Simulation summary

Ca3GeSe4 (P4/mmm, no. 123)
functional: GLLB-SC
hole effective mass mh* harmonically averaged over directions: 0.204 m_0

LiAlTe2 (I-42d), on the lattice of LiGaTe2
functional: GGA-PBEsol
hole effective mass mh* harmonically averaged over directions: 0.412 m_0

BaSrCa2S8 (P422, no. 89)
functional: PBEsol+D3(BJ)
hole effective mass mh* harmonically averaged over directions: 0.480 m_0

K4HgP2 (R-3m, no. 166), under biaxial strain of +1% in the (11-20) plane
functional: DFT-LDA
remark: doubtful
hole effective mass mh* harmonically averaged over directions: 2.198 m_0

Cd3Be2STe4 (Cm, no. 8)
functional: HISS
remark: doubtful
hole effective mass mh* harmonically averaged over directions: 0.338 m_0

MgIn2SiN4 (I-42m, no. 121)
functional: GGA-PBEsol
hole effective mass mh* harmonically averaged over directions: 1.016 m_0
VRH shear modulus G: 72.77 GPa
polycrystalline Young's modulus (Hill): 188.7 GPa
elastic constant C11: 228.3 GPa
elastic constant C12: 112.1 GPa

MgCd4Zn2Te7 (Imm2, no. 44)
functional: GGA-PBEsol
hole effective mass mh* harmonically averaged over directions: 0.195 m_0

chalcopyrite-type zinc silicon diphosphide, under biaxial strain of +1.6% in the (001) plane
functional: DFT-LDA
hole effective mass mh* harmonically averaged over directions: 0.257 m_0
expt.: unstrained ZnSiP2 (I-42d): hole mass = 0.4 m_e (300 K, Hall effect)

Cd5ZnSSe5 (P3m1, no. 156)
functional: TM
hole effective mass mh* harmonically averaged over directions: 0.261 m_0

Pb2SnTi3O9 (P4/mmm), at 4 GPa
functional: r2SCAN meta-GGA
hole effective mass mh* harmonically averaged over directions: 0.464 m_0

Rb2KNaCu2As2 (Pm, no. 6)
functional: r2SCAN meta-GGA
hole effective mass mh* harmonically averaged over directions: 1.727 m_0

NaGaCr2O8 (C2/m, no. 12), under biaxial strain of +2.4% in the (100) plane
functional: r2SCAN meta-GGA
remark: doubtful
hole effective mass mh* harmonically averaged over directions: 2.188 m_0

GeSiO4 (P-421m, no. 113), under biaxial strain of -0.8% in the (001) plane
functional: AM05
hole effective mass mh* harmonically averaged over directions: 1.241 m_0

tetrabromomethane (C2/c, no. 15), pressurized to 8 GPa
functional: EV93
hole effective mass mh* harmonically averaged over directions: 1.871 m_0

Al4B3P3As4 (R3m, no. 160), under uniaxial strain of +0.75% in the [0001] direction
functional: SCAN
hole effective mass mh* harmonically averaged over directions: 0.297 m_0

marcasite FeS2 (Pnnm), +1.2% uniaxial strain along [010]
functional: TPSS
hole effective mass mh* harmonically averaged over directions: 0.883 m_0
strain energy per atom: 2.254 meV atom⁻¹
uniaxial stress σ (positive in tension): 4.468 GPa

CsHTe (P21/m, no. 11)
functional: r2SCAN meta-GGA
hole effective mass mh* harmonically averaged over directions: 0.847 m_0

R-diniobium pentoxide, under biaxial strain of +2% in the (010) plane
functional: GGA-PBEsol
hole effective mass mh* harmonically averaged over directions: 1.995 m_0
strain energy per atom: 8.433 meV atom⁻¹
mean in-plane stress (negative in compression): 4.884 GPa

Sr5O4Se (C2/m)
functional: r2SCAN meta-GGA
remark: doubtful
hole effective mass mh* harmonically averaged over directions: 0.714 m_0

cesium sodium scandium chloride double perovskite (Fm-3m, no. 225)
functional: mBEEF
remark: doubtful
hole effective mass mh* harmonically averaged over directions: 2.013 m_0

Pb3Cd2Se5 (R-3m, no. 166), under uniaxial strain of +1% in the [11-20] direction
functional: GGA-PBEsol
remark: doubtful: the gap is so narrow that the bands may be inverted
hole effective mass mh* harmonically averaged over directions: 0.218 m_0

ZnCdSn4O6 (Pm, no. 6)
functional: GAM
hole effective mass mh* harmonically averaged over directions: 1.567 m_0

Ge3SiC4 (P-6m2), -1% uniaxial strain along [11-20]
functional: rev-vdW-DF2
hole effective mass mh* harmonically averaged over directions: 0.605 m_0
strain energy per atom: 1.998 meV atom⁻¹
uniaxial stress σ (positive in tension): -4.182 GPa

Sn2HfGeO6 (R3, no. 146)
functional: r2SCAN+rVV10
hole effective mass mh* harmonically averaged over directions: 0.473 m_0